Calculated properties

tetragonal YGa6AlN8 [P-42m, tetragonal] / WC / formation enthalpy: -0.9 eV/atom